Calculated properties

We ran r2SCAN with HSE06 band edges + a hydrogenic model with r2SCAN's band mass on the point defect S_Si in B20 ruthenium monosilicide (at the chemical-potential limit giving the lowest formation energy, Δμ(S) = -1.05 eV, Δμ(Si) = -1.32 eV (elemental references)) (remark: an unsure finite-size correction; not checked against measurements) and found that its formation energy at the VBM for charge state +1 is 1.66 eV and its formation energy at the VBM for charge state 0 is 2.39 eV. We ran r2SCAN+rVV10 on one Pd atom on free-standing pristine monolayer InSe (at the transition state for passing through) and found that its deformation energy, E_def, of the 2D sheet is 0.45 eV. We ran B2GP-PLYP-D3(BJ)//ωB97X-D3(BJ) on the gas-phase ion-pair formation e⁻ + GeEt → Ge⁻ + C2H5⁺ + e⁻ (remark: not checked against measurements) and found that its 0 K thermochemical limit for the reaction is 9.35 eV. We ran ωB97X-D3(BJ) on gaseous Ru(CO)(PMe3) (name: carbonyl(trimethylphosphine)ruthenium) (remark: a ground state's spin is unsure) and found that its E_ZPE is 3.374 eV. When an Al_Ga-V_Ga pair in hexagonal gallium nitride (charge 0, spin 3/2, about Cs symmetry, nucleus: Ga with 4 N at 1.92 to 1.96 Å, 1.92 Å from the atom with the most spin, mean of 2 alike, the higher in isotropic coupling's size of 2 such) is calculated with DD-PBE0 on HSE06 geometries, the ⁶⁹Ga quadrupole coupling constant is 8.23 MHz and the net unpaired spin inside the atomic Voronoi polyhedron is -0.004 electrons. We ran ωB97M-V//ωB97X-D3(BJ) on gaseous TiCl3(PH3) (name: trichloro(phosphine)titanium) (remark: not checked against measurements) and found that its AIE is 7.71 eV. When the reaction BuSH → SBu* + H* (by S-H scission; BuSH = butanethiol) on amorphous MoO₃ with 4.1 × 10¹⁴ OH/cm² (model of Mo native oxide) (A = 1.46 nm² per cell) is calculated with optB88-vdW//r2SCAN+rVV10 (remark: r2SCAN+rVV10 missed its lab check on barriers; from a constrained structure, not a true saddle; one patch of a glass that a learned potential made), the Ea from the adsorbed state is 1.28 eV and the apparent barrier (transition state vs. separated reactants) is 0.25 eV. We ran PBEsol on rutile TiO₂ with 2 Ti replaced by Al and 1 oxygen vacancy in a supercell of 16 formula units (lowest arrangement found, (100) film at -1% biaxial strain, space group Cm, the ideal rutile cell's axes, single domain at 0 K and fixed strain) (remark: the same calculation in r2SCAN+rVV10 missed its lab check; the rutile cell can't hold a distortion that may lower it; the cell is polar, so this may be a frozen ferroelectric's response; undoped rutile TiO2 comes out much too soft) and found that its orientationally averaged static dielectric constant is 650, its through-thickness static relative permittivity is 132, its static dielectric constant ε0 in the a direction is 133, its static dielectric tensor component εbb is 114 and its static dielectric tensor component εcc is 1700. When the band of the N-H stretch of weakly hydrogen-bonded NH2 bonded to Hf and Si (one mode per cell) at the reacting site before the step N-HfCl3* + NH3 → N-HfCl2(NH2)* + HCl (earlier: HfCl4 binds at N-H and loses Cl as HCl) on (0001)-oriented β-Si₃N₄ with 6.0 NH₂ and 6.0 NH surface species per nm² (in-plane cell area of 1.5 nm²) is calculated with rev-vdW-DF2 (remark: such values missed their lab check in r2SCAN+rVV10), the harmonic wavenumber is 3208 cm-1. When the point defect Zn_Ni in nickel monosilicide (space group Pnma) (Δμi ≤ 0 and vacancy E_f ≥ 0 as the only bounds on the rich limits, no limits from other compounds) is calculated with optB86b-vdW on r2SCAN geometries (remark: not checked against measurements), the E_sol(Zn), Ni-rich, μ_Zn = E_bulk(Zn) is 2.22 eV and the E_sol(Zn), Si-rich, μ_Zn = E_bulk(Zn) is 1.24 eV. When a C atom (bonded to O and 2 C, and to Mo of the surface) of intact adsorbed acetylacetone (enol) on clean Mo(110) surface (θ = 0.89 nm⁻²) is calculated with r2SCAN ΔSCF on r2SCAN+rVV10 geometries (remark: not checked against measurements), the core-level C 1s binding-energy shift (relative to C bonded to O and 2 C in gaseous Hacac, 1.25, 1.43 and 1.50 Å from its heavy neighbours, after adding the adsorbate-free surface's work function) is -2.30 eV, the initial-state part of the C 1s shift (relative to C bonded to O and 2 C in gaseous Hacac, 1.25, 1.43 and 1.50 Å from its heavy neighbours, after adding the adsorbate-free surface's work function) is 1.05 eV and the final-state (screening) part of the C 1s shift (relative to C bonded to O and 2 C in gaseous Hacac, 1.25, 1.43 and 1.50 Å from its heavy neighbours, after adding the adsorbate-free surface's work function) is -3.35 eV. When the gas-phase reaction BHCl₂⁻ → BHCl⁻ + Cl is calculated with ωB97M-V//ωB97X-D3(BJ) (remark: not checked against measurements), the E_diss at 0 K is 4.71 eV. When one impact of a neutral 5 eV H atom on clean Ru(0001) surface (at normal incidence, aiming point 0.1 Å from the highest Ru atom, line of incidence 0.10 Å from surface Ru and 1.48 Å from Ru at a depth of 2.0 Å, substrate at 0 K, depths relative to the highest substrate atom, positive into the substrate) is calculated with r2SCAN molecular dynamics (remark: one trajectory, not a mean; leaves out the loss to the electrons, which may be larger), the ΔPE at 10.3 fs is -1.13 eV and the ΔPE at 55.9 fs is 0.13 eV. We ran r2SCAN on an extra Ru atom in amorphous Si4O5N2 (charge +1, mean over cells) (remark: not checked against measurements; a learned potential made the glass) and found that its migration energy barrier to a distance of 10 Å, referenced to the lowest site is 2.13 eV. When Ni(acac)2 adsorbed on Si-terminated NiSi2(111) (acac: acetylacetonate) is calculated with optB88-vdW//rev-vdW-DF2 (remark: the same calculation in rev-vdW-DF2 missed its lab check on binding energies), the harmonic-oscillator adsorption free energy at 10 Pa, 200 °C is -0.55 eV, the harmonic-oscillator adsorption free energy at 10 Pa, 300 °C is -0.26 eV and the harmonic-oscillator adsorption free energy at 10 Pa, 400 °C is 0.03 eV. We ran rev-vdW-DF2 on the reaction Zn(dmap)* → Zn* + dmap* on Ni(111) (dmap: 1-dimethylamino-2-propoxide) (remark: this method puts whole depositions too far uphill) and found that its ΔE of reaction with adsorbates at infinite separation is -0.08 eV. We ran r2SCAN+rVV10 on the etch step F2(g) → F (on a further Si and a further Si) + F (on the site's own Si), with the surface's Si-Si parted (the first reaction of F2 near the Si-Si back bond of (*Si)2SiF2; once the site has reacted with 1 F2) on (2×1)-reconstructed Si(100) carrying one F on every dimer atom (surface area of 1.18 nm² per cell) (remark: the saddle may be that of another motion) and found that its zero-point correction to the activation barrier from the adsorbed state is -0.01 eV and its zero-point vibrational energy correction to the TS energy, with separated reactants as the zero of energy is 0.02 eV. When a Zn atom (bonded to 5 O; 3.97 Å from the defect) at interstitial H (charge -1; as H on metal; nearest metals In at 1.9 Å, In at 2.3 Å, Ga at 3.2 Å, In at 3.2 Å and In at 3.3 Å) in a-InGaZnO₄ (low density, 5.53 g/cc) is calculated with HSE06 on r2SCAN geometries (remark: such values missed their lab check; a learned potential made the glass; usually not the lowest form at this charge), the ⁶⁷Zn quadrupolar coupling constant C_Q is 17.2 MHz. We ran PBEsol ΔSCF on r2SCAN+rVV10 geometries on an Al atom (bonded to 3 Br, and to 3 O of the surface) of intact adsorbed AlBr3 on hydroxyl-terminated α-Al₂O₃(0001) at a bridging OH coverage of 15.3 nm⁻² (θ = 0.73 nm⁻²) (remark: its lab check passed, but had no case like this) and found that its Al 2p3/2 binding energy shift relative to the substrate peak is 1.22 eV. When an O vacancy with extra NH, near the a-HfO₂/a-InGa₃Zn₂O₈ interface (z = 0.2 Å into amorphous HfO₂, with z = 0 at interface 1) is calculated with HSE06 (remark: one site in one model; the passivant doesn't stay bonded at the defect; this method missed its lab check), the isotropic HFCC (14N) of the atom with the largest spin population, charge state +3 is 34.1 MHz. We ran r2SCAN on oxygen vacancy in TiN(001)/m-ZrO₂(010)/TiN(001) stack with 5.5 extra O atoms per nm² (interface 1, m-ZrO₂ side, 6.7 Å from the electrode's surface plane, site bonded to 3 Zr, 9.2×10¹³ /cm²) (remark: one site in one model; a lone defect's would differ; not checked against measurements) and found that its formation energy with the electron reservoir at the electrode Fermi level and O₂ molecules as the atomic reservoir is 5.64 eV, its gettering energy of this site's O into the electrode on an inner N site, the N moving towards the interface or into it (negative if exothermic) is 4.78 eV, its gettering energy of this site's O at pre-existing N vacancies in the electrode (negative = favorable) is 0.79 eV and its ΔE for O transfer from this site to the nearest interface (negative = exothermic) is 3.72 eV. We ran PBEsol ΔSCF on r2SCAN geometries on a Cᵢ-Nᵢ pair in 4H-silicon carbide (4H polytype, charge -1, on the C site with 4 Si at 1.89 Å, atom: Si with 1 N at 1.71 Å and 3 C at 1.72 to 1.83 Å, 1.7 Å from the defect) (remark: such values missed their lab check; the frozen core may make Si's shifts 10 to 20% too large) and found that its Si 2p binding energy shift with respect to the corresponding site in the pristine bulk is -1.18 eV and its Si 2p core-level binding energy shift relative to the average over Si sites in the perfect crystal is -1.16 eV. We ran LAK on r2SCAN geometries on an O atom (bonded to 2 In, 1 Ga and 1 Zn at 1.87 to 2.54 Å) in amorphous In-Ga-Zn-O (In:Ga:Zn = 3:1:1) (quenched structure 3, no defects) (remark: such values missed their lab check; a learned potential made the glass) and found that its NQCC C_Q for ¹⁷O is -2.45 MHz. When an Al atom (bonded to 5 O at 1.83 to 1.94 Å; 3.7 Å from the defect's centre; 3.6 Å into the amorphous Al2O3 from the interface) at an O vacancy with added 2 H (charge +2; 0.1 Å into the amorphous Al2O3 from the interface) in a stack of Al₂O₃ on InGaZn₄O₇ (both amorphous) is calculated with r2SCAN ΔSCF on HSE06 geometries (remark: atoms' shifts narrowly missed their lab check; one small model of the interface; includes a wider rearrangement of the stack; atoms move off their sites; the frozen core made Al's shifts 12% off in test molecules), the core-level shift (CLS) of Al 2p from its mean binding energy inside the pristine (defect-free) amorphous Al₂O₃ is 1.53 eV. We ran r2SCAN-D4//ωB97X-D3(BJ) on the entrance-channel complex of the gas-phase RhCl(PF₃)₂ + Zn(C₂H₅)₂ → Rh(C₂H₅)(PF₃)₂ + Zn(C₂H₅)Cl exchange reaction (S = 0) (remark: not checked against measurements) and found that its enthalpy at 298 K with respect to the infinitely separated reactants is -89.8 kJ mol⁻¹. We ran rev-vdW-DF2 on CCHCHCHC adsorbed on Cu(111) and found that its nearest-neighbour C_ads–Cu_surf distance is 1.93 Å, its longest intra-adsorbate C-C bond length is 1.40 Å and its largest C-H bond length inside the adsorbate is 1.10 Å. When polar orthorhombic (Pca21) Hf0.5Zr0.5O2 with Be on 9.38% of the cation sites and compensating vacancies on 4.69% of the O sites (stress-free, one quasi-random Zr15Hf14Be3O61 cell, single domain, axis 1 the long one and 3 along the polarization as counted from fluorite) is calculated with LDA (remark: not checked against measurements), the piezoelectric strain coefficient d33 is -1.5 pm/V, the piezoelectric strain coefficient d31 is -0.6 pm/V, the piezoelectric strain coefficient d32 is -1.7 pm/V, the piezoelectric strain coefficient d15 is 0.1 pm/V, the piezoelectric strain coefficient d24 is 7.1 pm/V and the effective d33,f of a film clamped by its substrate, along c is -2.34 pm/V. When Lu-doped polar orthorhombic HfO₂ (Pca2₁) with Lu on 12.5% of cation sites and charge-compensating vacancies on 3.12% of O sites (σ = 0, Hf₂₈Lu₄O₆₂ SQS (one configuration), homogeneous P reversal through P4_2/nmc) is calculated with r2SCAN (remark: the same calculation in r2SCAN+rVV10 missed its lab check; the tetragonal structure is distorted; real films switch at far lower fields), the intrinsic coercive field from the maximum slope of the switching path, forward is 14.5 MV/cm and the intrinsic coercive field for backward switching, from the steepest slope of the energy path is 7.3 MV/cm. When a stack of HfO2/SiO2 on Si0.5Ge0.5(001) strained to Si (interface 2, the first interface of SiO2 with HfO2) is calculated with HISS (remark: one small model of the interface; the alloy is an ordered stand-in; the same calculation in HSE06 missed its lab check), the valence band maximum of amorphous SiO₂ relative to that of amorphous HfO₂ is -0.39 eV and the electron barrier height from the amorphous SiO₂ CBM to the amorphous HfO₂ CBM is -1.80 eV. We ran rev-vdW-DF2 on CH₃C on Ir(211) (in-plane cell area 1.09 nm²) (remark: a forced packing, past saturation) and found that its work function of the adsorbate-covered surface at 12.8 per nm² is 2.79 eV and its mean net charge per adsorbate from Bader analysis, coverage 12.8 per nm² is -0.30 e. When F atom transfer from adsorbed SiHF₂ to the Si-terminated C54-TiSi₂(111) surface, leaving SiHF* is calculated with rev-vdW-DF2 (remark: not checked against measurements), the ΔE of reaction with adsorbates at infinite separation is 0.19 eV. When the gas-phase ion-pair formation e⁻ + GeMe2Br → GeMe2⁺ + Br⁻ + e⁻ is calculated with CCSD(T)//ωB97X-D3(BJ) (remark: not checked against measurements), the 0 K thermochemical limit for the reaction is 7.20 eV.